Task: estimate the r2SCAN result for substitutional Au on the Rh site (Au(Rh)) (next to 7 Mg, 6 Rh and 1 V) in Mg3VRh4 in #166 (1 in every 16 substituted).
Answer: cell parameter a 4.343 Å, unit-cell edge length c 21.20 Å, mean dopant-site bond length (CN = 14) 2.881 Å and relative change in mean atomic volume 0.909 %

Q: What does r2SCAN+rVV10 give for WMo3S2Se6 in #25?
A: The cell parameter a is 3.269 Å, the lattice parameter b is 12.99 Å and the unit-cell edge length c is 5.663 Å.

Task: estimate the PBEsol result for substitutional Mn on the Cu site (Mn(Cu)) (site 4 of 4) in Pt3Cu4Al in #160 (Mn doping level: 6.25%).
Answer: cell parameter a 2.716 Å, unit-cell edge length c 50.32 Å, mean dopant-site bond length (CN = 12) 2.643 Å and relative change in mean atomic volume 0.479 %

Task: estimate the PBEsol result for MnCr2Se4 in #2.
Answer: cell parameter a 3.572 Å, lattice parameter b 6.234 Å and unit-cell edge length c 6.783 Å

Task: estimate the HSE06 result for substitutional Bi on the Nb site (Bi(Nb)) in palmierite-type Ba3Nb2O8 in #166 (1 in every 4 substituted).
Answer: cell parameter a 6.138 Å, unit-cell edge length c 21.26 Å, mean dopant-site bond length (CN = 4) 1.971 Å and relative change in mean atomic volume 1.660 %

As measured, KMnF3 (I4/mcm) has a = 5.885, c = 8.376 Å (tetragonal, below Tc1, 95 K). As measured, KMnF3 (perovskite, Pm-3m) has a density of 3.395 g/cm³ (pycnometry).
Task: estimate the PBEsol result for KMnF3 in I4/mcm (remark: not the ground state).
Answer: cell parameter a 5.866 Å, unit-cell edge length c 8.417 Å, mass density 3.463 g/cm³, nearest-neighbor distance averaged over all atoms 2.228 Å and mean interatomic distance between potassium and its 12 nearest neighbouring atoms 2.953 Å

Experimentally, PtS2 (hexagonal, P-3m1) has a density of 7.66 g/cm³ (powder).
Q: What does r2SCAN give for PtS2 in #58?
A: The cell parameter a is 5.334 Å, the lattice parameter b is 5.511 Å, the unit-cell edge length c is 3.673 Å, the mass density is 7.973 g/cm³, the nearest-neighbor distance averaged over all atoms is 2.392 Å and the mean interatomic distance between platinum and its 6 nearest neighbouring atoms is 2.402 Å.

Q: What does r2SCAN+rVV10 give for Sn substituting for Ge (site 3 of 6) in Ge6SSeTe4 in P3m1 (16.7% Sn)?
A: The cell parameter a is 4.108 Å, the unit-cell edge length c is 21.36 Å, the mean dopant-site bond length (CN = 3) is 2.956 Å and the relative change in mean atomic volume is 2.859 %.

Task: estimate the r2SCAN result for VRu2Ga in #131.
Answer: cell parameter a 5.996 Å, unit-cell edge length c 5.964 Å, mass density 9.998 g/cm³, nearest-neighbor distance averaged over all atoms 2.579 Å and mean interatomic distance between gallium and its 8 nearest neighbouring atoms 2.605 Å

Q: What does r2SCAN give for substitutional Y on the Sc site (Y(Sc)) in Mg7Sc in #225 (1 in every 8 substituted)?
A: The cell parameter a is 9.060 Å, the mean dopant-site bond length (CN = 12) is 3.254 Å and the relative change in mean atomic volume is 0.811 %.

Task: estimate the r2SCAN result for SrRuGe3 in I4mm.
Answer: cell parameter a 4.477 Å, unit-cell edge length c 10.13 Å, mass density 6.650 g/cm³, nearest-neighbor distance averaged over all atoms 2.592 Å and minimum nearest-neighbour distance 2.379 Å

Task: estimate the r2SCAN result for substitutional Pb on the Ag site (Pb(Ag)) in YAgAl4Ge2 in #166 (1 in every 4 substituted).
Answer: cell parameter a 4.289 Å, unit-cell edge length c 30.69 Å, mean dopant-site bond length (CN = 8) 2.811 Å and relative change in mean atomic volume 2.709 %

Task: estimate the r2SCAN result for substitutional Fe on the Rh site (Fe(Rh)) in Rh6B2Sn3Bi2 in #189 (1 in every 12 substituted).
Answer: cell parameter a 6.665 Å, unit-cell edge length c 5.621 Å, mean dopant-site bond length (CN = 2) 2.066 Å and relative change in mean atomic volume -1.165 %

Task: estimate the r2SCAN result for substitutional I on the S site (I(S)) (site 2 of 3) in Cd6S5Se in #21 (1 in every 10 substituted).
Answer: cell parameter a 6.021 Å, lattice parameter b 18.02 Å, unit-cell edge length c 6.013 Å, mean dopant-site bond length (CN = 4) 2.998 Å and relative change in mean atomic volume 4.829 %

Task: estimate the r2SCAN result for substitutional Al on the B site (Al(B)) in HfB2 in #164 (1 in every 36 substituted).
Answer: cell parameter a 3.162 Å, unit-cell edge length c 3.494 Å, mean dopant-site bond length (CN = 3) 1.997 Å and relative change in mean atomic volume 2.101 %

Task: estimate the r2SCAN result for Bi substituting for Te in a sheet of MoSeTe (1 in 12).
Answer: cell parameter a 3.414 Å, lattice parameter b 5.941 Å, vertical distance between the top and bottom atoms 3.995 Å, mean dopant-site bond length (CN = 3) 2.883 Å and areal strain based on area per atom -0.449 %

Task: estimate the r2SCAN+D3(BJ) result for substitutional I on the Se site (I(Se)) (site 3 of 3) in MoSSe in #156 (1 in every 12 substituted).
Answer: cell parameter a 3.244 Å, unit-cell edge length c 19.15 Å, mean dopant-site bond length (CN = 3) 2.800 Å and relative change in mean atomic volume 1.540 %

Task: estimate the r2SCAN result for substitutional Se on the Te site (Se(Te)) in CdZn3S2Te2 in #115 (1 in every 8 substituted).
Answer: cell parameter a 4.127 Å, unit-cell edge length c 11.66 Å, mean dopant-site bond length (CN = 4) 2.556 Å and relative change in mean atomic volume -1.402 %

Task: estimate the r2SCAN result for substitutional Zn on the Na site (Zn(Na)) in KNaOsCl6 in #149 (1 in every 6 substituted).
Answer: cell parameter a 6.673 Å, unit-cell edge length c 6.644 Å, mean dopant-site bond length (CN = 6) 2.472 Å and relative change in mean atomic volume -1.488 %

Task: estimate the PBEsol result for substitutional Mg on the Zn site (Mg(Zn)) in TaNi9Zn2 in #123 (1 in every 8 substituted).
Answer: cell parameter a 3.576 Å, unit-cell edge length c 10.59 Å, mean dopant-site bond length (CN = 12) 2.545 Å and relative change in mean atomic volume 0.523 %

Q: What does PBEsol give for Li2RaSnSe4 in #121?
A: The cell parameter a is 7.131 Å, the unit-cell edge length c is 8.583 Å, the mass density is 5.133 g/cm³, the nearest-neighbor distance averaged over all atoms is 2.665 Å and the mean interatomic distance between lithium and its 4 nearest neighbouring atoms is 2.646 Å.

Task: estimate the r2SCAN result for Au substituting for Ag in Ba3Ag2 in R-3 (1 in 12).
Answer: cell parameter a 10.53 Å, unit-cell edge length c 19.36 Å, avg. dopant–NN distance 3.154 Å and relative change in mean atomic volume -0.689 %

Task: estimate the r2SCAN result for substitutional Ga on the Al site (Ga(Al)) (next to 12 Al) in Cu2Al5 in #166 (1 in every 35 substituted).
Answer: cell parameter a 2.786 Å, unit-cell edge length c 45.22 Å, mean dopant-site bond length (CN = 12) 2.815 Å and relative change in mean atomic volume 0.058 %

Task: estimate the r2SCAN result for Ti2Ru4PtAl3 in #160.
Answer: cell parameter a 4.281 Å, unit-cell edge length c 26.18 Å, mass density 9.302 g/cm³, nearest-neighbor distance averaged over all atoms 2.575 Å and minimum nearest-neighbour distance 2.522 Å

Task: estimate the r2SCAN result for Hf2Zn3Ga in Pmm2.
Answer: cell parameter a 3.152 Å, lattice parameter b 4.264 Å and unit-cell edge length c 7.375 Å

Q: What does r2SCAN give for ZrAg5 in #12?
A: The cell parameter a is 9.808 Å, the lattice parameter b is 2.933 Å, the unit-cell edge length c is 8.329 Å, the mass density is 9.673 g/cm³, the nearest-neighbor distance averaged over all atoms is 2.899 Å and the β (conventional cell) is 115.4 degrees.

Task: estimate the r2SCAN result for In6GaN7 in #148.
Answer: cell parameter a 8.605 Å and unit-cell edge length c 7.974 Å

Q: What does r2SCAN give for Te substituting for Cr in C40 CrSi2 in P6222 (4.17% Te)?
A: The cell parameter a is 4.409 Å, the unit-cell edge length c is 6.346 Å, the mean dopant-site bond length (CN = 10) is 2.651 Å and the relative change in mean atomic volume is 2.503 %.

Task: estimate the r2SCAN result for Cd2Zn2STe3 in Cm.
Answer: cell parameter a 7.514 Å, lattice parameter b 4.344 Å, unit-cell edge length c 14.44 Å, mass density 5.429 g/cm³, nearest-neighbor distance averaged over all atoms 2.638 Å and mean interatomic distance between zinc and its 4 nearest neighbouring atoms 2.619 Å

Q: What does PBEsol give for RuRhAl12 in #38?
A: The cell parameter a is 8.950 Å, the lattice parameter b is 7.426 Å and the unit-cell edge length c is 6.550 Å.

Q: What does HSE06 give for substitutional Ca on the Te site (Ca(Te)) (3-fold site) in Ga2Te5 in #87 (1 in every 20 substituted)?
A: The cell parameter a is 8.264 Å, the unit-cell edge length c is 6.875 Å, the mean dopant-site bond length (CN = 2) is 3.165 Å and the relative change in mean atomic volume is 2.841 %.

Q: What does HSE06 give for substitutional W on the Re site (W(Re)) in LiBa2ReN4 in #11 (W doping level: 25%)?
A: The cell parameter a is 6.532 Å, the lattice parameter b is 6.005 Å, the unit-cell edge length c is 7.537 Å, the mean dopant-site bond length (CN = 4) is 1.863 Å and the relative change in mean atomic volume is 0.828 %.